First-principles data

Crystal; Space group; System; Method; Remark; Result
KRbTl2O2; No. 8; -; EV93; -; m_e* 0.44 m_0
NSe; No. 15; pressure: 2 GPa; rVV10; -; lowest zone-center optical phonon frequency (negative if imaginary) 45.71 cm-1
Pb2Sn2S3Se; No. 6; -; PET-OMat-S (machine-learned potential); -; "polycrystalline shear modulus in the Voigt-Reuss-Hill approximation 12.78 GPa; Hill-averaged Young's modulus 34.28 GPa; isotropic Poisson ratio (VRH) 0.342; polycrystalline longitudinal elastic wave velocity v_l 2.889 km/s; polycrystalline transverse sound velocity 1.417 km/s; Debye temperature from elastic constants 158.0 K"
SrAg2Al2; No. 139; -; PET-MAD-S 1.6 (machine-learned potential); -; lowest zone-center optical phonon frequency (negative if imaginary) 55.64 cm-1
Ta3NbMo2; No. 123; -; MS-PBEl; -; formation enthalpy -0.13 eV atom⁻¹
MgHg2Zn3O6; No. 156; -; GGA-PBEsol; without LO-TO splitting; highest optical phonon frequency at Γ 573 cm-1
K2TlVSe4; No. 121; [001] axis strained uniaxially by -1%; PET-OMat-S+D3(BJ) (machine-learned potential); -; average volume per atom 29.1 Å³ per atom
Cs2AsCl5; No. 107; with the lattice vectors of Fr2AsCl5; r²SCAN; -; "lowest zone-center optical phonon frequency (negative if imaginary) 36.34 cm-1; mean electronic dielectric constant ε_∞ 2.671; static refractive index n(0) averaged over directions 1.634; optical birefringence (extraordinary minus ordinary) -0.129"
Ti2BP; No. 194; -; revTPSS; -; average volume per atom 13.2 Å³ per atom
Mn4Zn3GaPb4; No. 38; -; PET-OMat-S (machine-learned potential); not the ground state; formation enthalpy 0.15 eV atom⁻¹
TiAl3-type VPd3; -; shear strain of +1.5% between the [100] and [001] directions; GAM; doubtful; "strain energy 1.188 meV atom⁻¹; shear stress σ_s 1.602 GPa"
NbAlCo4; No. 216; -; PET-OMat-S (machine-learned potential); -; "polycrystalline longitudinal elastic wave velocity v_l 6.090 km/s; polycrystalline transverse sound velocity 2.966 km/s; Debye temperature from elastic constants 431.2 K"